DFT-r2SCAN predicts that rhombohedral strontium palladium oxide Sr2Pd3O8 (space group R-3m) has an elastic modulus c11 of 198 GPa, an elastic modulus c12 of 101 GPa, an elastic modulus c13 of 84.0 GPa, an elastic modulus c33 of 161 GPa, an elastic modulus c44 of 33.9 GPa and an elastic modulus c14 of -11.4 GPa.

DFT-r2SCAN gives monoclinic calcium platinum gallium germanide Ca2Pt2Ga3Ge (space group Cm) an elastic modulus c11 of 113 GPa, an elastic modulus c12 of 59.4 GPa, an elastic modulus c13 of 29.7 GPa, an elastic modulus c22 of 177 GPa, an elastic modulus c23 of 89.4 GPa and an elastic modulus c33 of 108 GPa.